Calculated properties

Q: What does r²SCAN give for ZrNi2Si2 (space group I4/mmm)?
A: The ρ_calc is 6.48 g cm⁻³, the formation energy with respect to competing phases is -43 meV/atom, the cohesive energy Ec is 5.71 eV atom⁻¹ and the DOS at EF is 0.51 per eV per atom.

Q: What does r²SCAN give for LaOsPtP2 (space group No. 129)?
A: The ρ_calc is 11.18 g cm⁻³, the formation energy with respect to competing phases is 108 meV/atom, the cohesive energy Ec is 5.91 eV atom⁻¹ and the DOS at EF is 0.57 per eV per atom.